Simulation summary

Calculations on Co10SnB3 (Fm-3m) with r2SCAN meta-GGA yield a largest atomic moment of 1.59 μB, a magnetisation of 0.93 T, a size of the spin polarisation at Fermi level of 67 % and a lead of parallel spins over the best other order of 45 meV per magnetic atom.

With r2SCAN meta-GGA, we obtain for cubic MnRu16Si15 (Fm-3m, #225) (remark: the magnetic order is undecided) a largest atomic moment of 3.77 μB, a magnetisation of 0.13 T and a size of the spin polarisation at Fermi level of 28 %.

With r2SCAN meta-GGA, we obtain for LaCo2Ge2 (I4/mmm) a largest atomic moment of 1.16 μB, a magnetisation of 0.00 T, a size of the spin polarisation at Fermi level of 0.00 % and a lead of parallel spins over the best other order of -26 meV per magnetic atom.

With r2SCAN meta-GGA, we obtain for cubic Pd4H (Pm-3m, #221) (remark: the magnetic order is undecided) a largest atomic moment of 0.33 μB, a magnetisation of 0.16 T, a size of the spin polarisation at Fermi level of 54 % and a lead of parallel spins over the best other order of 2 meV per magnetic atom.